Calculated properties

Compound; Symmetry; System; Method; Remark; Result
TaFe7Co24; Pm-3m; -; DFT-r2SCAN; -; net spin moment 1.90 μB/atom
Zr10In3Sn3; P-62m; -; r²SCAN+rVV10; -; average energy of a set of vacancies 2.55 eV
chalcopyrite AIS; I4̄2d; -; the study of doping limits (r²SCAN, against HSE06's band edges); -; "E_F − E_V at the p-type doping limit 0.08 eV; n-type doping limit below the conduction band minimum -0.181 eV"
RuIr2; Immm; -; DFT-r2SCAN; -; average energy of a set of vacancies 2.26 eV
Mg₄NiSn; Immm; -; DFT-r2SCAN; -; "ρ 3.74 g/cm³; energy above the lowest-energy combination of other phases 42 meV atom⁻¹; cohesive energy (E_coh) 2.60 eV atom⁻¹; density of states at the Fermi level 0.24 per eV per atom"
Cu₁₂IrO₄(PO₄)₃; P1; -; DFT-r2SCAN; without spin-orbit coupling; calculated E_g 0.00 eV
MnPt₂Se₆; P3̄1m; -; r²SCAN+rVV10; -; bulk elastic modulus 43 GPa
(1 1 0)-oriented LiBi surface; P4/mmm; -; DFT-r2SCAN; -; work function Φ 3.86 eV
Ti4WC5; C2/m; face: (1 0 1); DFT-r2SCAN; -; "γ_(101) for the most stable termination 1.63 J/m2; WF of the (101) termination with the lowest surface energy 3.90 eV"
Cu₂MgGeSe₄; I4̄2m; -; a search for surface states (r²SCAN); -; calculated surface E_g with a semi-local functional 0.46 eV
Gd₃(BO₃)₂(OH)₃; Cc; -; DFT-HSE06; -; "calculated direct band gap 7.12 eV; calculated band gap including spin-orbit coupling 6.88 eV"
(0001)-oriented BiGeTe₃ surface; P3̄1m; -; band alignment in G0W0 (on r²SCAN's bands); -; "E_vac − E_VBM at the G0W0 level 5.53 eV; G0W0 electron affinity 4.68 eV; G0W0 hole injection barrier from InP at the lowest-energy surface -0.46 eV; minimum carrier injection barrier from InP in G0W0 -0.46 eV; G₀W₀ CBO vs. InP at the lowest-energy facet -0.15 eV"
Cd15InSe16; Im-3m; -; B3LYP; -; calculated E_g 0.00 eV
Y₂SiTe; R3̄m; -; DFT-HSE06; -; "ρ 5.07 g/cm³; energy above the lowest-energy combination of other phases 16 meV atom⁻¹"
TiTeSe; P21/m; (001) surface; r²SCAN+D4; -; surface energy σ 0.13 J/m2
Pd2Se3; Pmmn; -; DFT-r2SCAN; -; formation energy per atom -0.34 eV atom⁻¹